{"compound": "F-43m BN (110) grown on R-3 ZnPtF6 (01-12)", "method": "r2SCAN+rVV10", "separation work [J m-2]": 0.76, "shortest nearest-neighbor distance across the interface [Å]": 1.44, "interface dipole (ID) [eV]": -1.01}
{"compound": "Re on In2AsP(001)", "method": "r2SCAN with HSE06 band edges", "remark": "this method failed a lab check: a barrier's change between two contacts on one III–V crystal; this method failed a lab check: a barrier's change between two nitrides or other such compounds on Si or Ge", "Schottky barrier Φn [eV]": 0.00, "Schottky barrier Φp [eV]": 0.75}
{"compound": "interface between Re3Pd and a-HfO2", "method": "r²SCAN", "remark": "a learned potential made the glass; this method failed a lab check: effective work function on HfO₂", "effective metal work function [eV]": 4.329}
{"compound": "Ia-3 Dy2O3(110) on F-43m SiGe(110)", "method": "r2SCAN+rVV10", "separation work [J m-2]": 2.01, "shortest nearest-neighbor distance across the interface [Å]": 1.70, "interface dipole (ID) [eV]": -3.19}
{"compound": "interface between crystalline V3AlC4 and a-ZrO2, interfacial oxygen 4.5 nm⁻²", "method": "r²SCAN", "remark": "a learned potential made the glass; this method failed its lab check", "effective metal work function [eV]": 3.714}
{"compound": "PtSi (011)/Sn (100) interface", "method": "r2SCAN+rVV10", "ideal work of separation (W_sep) [J m-2]": 1.61, "min(W_sep, 2γ_metal) [J m-2]": 1.19, "contact angle [°]": 0, "vertical distance across the interface [Å]": 2.07}
{"compound": "Ni3Si on Si(001), with segregated S", "method": "r2SCAN with HSE06 band edges", "remark": "this method failed its lab check", "Schottky barrier Φn [eV]": 0.30, "Schottky barrier Φp [eV]": 0.81}
{"compound": "Fm-3m LaSb (100) grown on P6_3mc CdS (10-10)", "method": "r2SCAN+rVV10", "remark": "this method failed a lab check: work of separation", "separation work [J m-2]": 0.79}
{"compound": "interface between V3Pd and BP (001)", "method": "r²SCAN", "areal energy density of the interface [J m-2]": 0.96}
{"compound": "Ge/ZnSe0.75Te0.25 on Ge(110)", "method": "HSE06 with spin–orbit coupling", "valence-band edge of Ge above that of ZnSe0.75Te0.25 [eV]": 1.090, "computed energy gap of Ge [eV]": 0.716, "computed energy gap of ZnSe0.75Te0.25 [eV]": 1.953}
{"compound": "Pm-3m CsAu (110) grown on Fm-3m MnO (100)", "method": "r2SCAN+rVV10", "separation work [J m-2]": 0.65, "shortest nearest-neighbor distance across the interface [Å]": 2.75, "interface dipole (ID) [eV]": -0.88}
{"compound": "P2_1/m ZrTe3 (001) grown on P-3m1 SnS2 (0001)", "method": "r2SCAN+rVV10", "remark": "this method failed a lab check: work of separation", "separation work [J m-2]": 0.26}